Calculated properties

r2SCAN+SOC + Boltzmann transport with a constant mean free path predicts that HfBe2 [P6/mmm] (at the r2SCAN equilibrium geometry) (remark: the same calculation in r2SCAN missed its lab check; the lattice has imaginary phonons at 295 K in one or more functionals) has an ordinary weak-field Hall coefficient at 295 K (negative if electron-like) (field along a) of 0.638 ×10⁻¹⁰ m³/C, an ordinary weak-field Hall coefficient at 295 K (negative if electron-like) (field along c) of 3.14 ×10⁻¹⁰ m³/C and an ordinary weak-field Hall coefficient at 295 K (negative if electron-like) (averaged over directions) of 1.47 ×10⁻¹⁰ m³/C.

r2SCAN + Boltzmann transport with a constant mean free path gives YNi4B [P6/mmm] (at the r2SCAN equilibrium geometry) (remark: this method missed its lab check; a component's sign depends on the scattering that is assumed; the bands' parts of the mean Hall coefficient nearly cancel, so unequal scattering could change even its sign; so anisotropic that a polycrystal's value can lie far from the mean) an ordinary weak-field Hall coefficient at 295 K (negative if electron-like) (field along a) of 0.743 ×10⁻¹⁰ m³/C, an ordinary weak-field Hall coefficient at 295 K (negative if electron-like) (field along c) of -0.503 ×10⁻¹⁰ m³/C and an ordinary weak-field Hall coefficient at 295 K (negative if electron-like) (averaged over directions) of 0.328 ×10⁻¹⁰ m³/C.

LAK + Boltzmann transport with a constant relaxation time gives YPb2 [Cmcm] (r2SCAN-optimized geometry with lattice parameters c < a < b) (remark: the same calculation in r2SCAN missed its lab check on Hall coefficients for a constant mean free path; a component's sign depends on the scattering that is assumed) an ordinary weak-field Hall coefficient at 295 K (negative if electron-like) (field along a) of -1.08 ×10⁻¹⁰ m³/C, an ordinary weak-field Hall coefficient at 295 K (negative if electron-like) (field along b) of -1.83 ×10⁻¹⁰ m³/C, an ordinary weak-field Hall coefficient at 295 K (negative if electron-like) (field along c) of -2.70 ×10⁻¹⁰ m³/C and an ordinary weak-field Hall coefficient at 295 K (negative if electron-like) (averaged over directions) of -1.87 ×10⁻¹⁰ m³/C.

HSE06 + Boltzmann transport with a constant mean free path gives tetratin triphosphide [R-3m] (at the r2SCAN equilibrium geometry) (remark: the same calculation in r2SCAN missed its lab check; the mean Hall coefficient's sign depends on the scattering that is assumed) an ordinary weak-field Hall coefficient at 295 K (negative if electron-like) (field along a) of 2.70 ×10⁻¹⁰ m³/C, an ordinary weak-field Hall coefficient at 295 K (negative if electron-like) (field along c) of 3.97 ×10⁻¹⁰ m³/C and an ordinary weak-field Hall coefficient at 295 K (negative if electron-like) (averaged over directions) of 3.12 ×10⁻¹⁰ m³/C.

r2SCAN+SOC + Boltzmann transport with a constant relaxation time predicts that Ca2MgPt2 [Immm] (r2SCAN-optimized geometry with lattice parameters a < b < c) (remark: the same calculation in r2SCAN missed its lab check on Hall coefficients for a constant mean free path; a component's sign depends on the scattering that is assumed) has an ordinary weak-field Hall coefficient at 295 K (negative if electron-like) (field along a) of -1.14 ×10⁻¹⁰ m³/C, an ordinary weak-field Hall coefficient at 295 K (negative if electron-like) (field along b) of -1.74 ×10⁻¹⁰ m³/C, an ordinary weak-field Hall coefficient at 295 K (negative if electron-like) (field along c) of -1.63 ×10⁻¹⁰ m³/C and an ordinary weak-field Hall coefficient at 295 K (negative if electron-like) (averaged over directions) of -1.50 ×10⁻¹⁰ m³/C.

PBEsol + Boltzmann transport with a constant relaxation time predicts that Na2Li5Sn4 [R-3m] (r2SCAN structure) (remark: the same calculation in r2SCAN missed its lab check on Hall coefficients for a constant mean free path; so anisotropic that a polycrystal's value can lie far from the mean) has an ordinary weak-field Hall coefficient at 295 K (negative if electron-like) (field along a) of 2.06 ×10⁻¹⁰ m³/C, an ordinary weak-field Hall coefficient at 295 K (negative if electron-like) (field along c) of -1.61 ×10⁻¹⁰ m³/C and an ordinary weak-field Hall coefficient at 295 K (negative if electron-like) (averaged over directions) of 0.836 ×10⁻¹⁰ m³/C.

r2SCAN+SOC + Boltzmann transport with a constant relaxation time predicts that La2Ir7 [R-3m] (at the r2SCAN equilibrium geometry) (remark: the same calculation in r2SCAN missed its lab check on Hall coefficients for a constant mean free path) has an ordinary weak-field Hall coefficient at 295 K (negative if electron-like) (field along a) of 5.30 ×10⁻¹⁰ m³/C, an ordinary weak-field Hall coefficient at 295 K (negative if electron-like) (field along c) of 0.558 ×10⁻¹⁰ m³/C and an ordinary weak-field Hall coefficient at 295 K (negative if electron-like) (averaged over directions) of 3.72 ×10⁻¹⁰ m³/C.

HSE06 + Boltzmann transport with a constant mean free path predicts that HfPdGe [P21/m] (r2SCAN cell and atomic positions, with c > a > b) (remark: the same calculation in r2SCAN missed its lab check; so anisotropic that a polycrystal's value can lie far from the mean) has an ordinary weak-field Hall coefficient at 295 K (negative if electron-like) (averaged over directions) of 11.1 ×10⁻¹⁰ m³/C.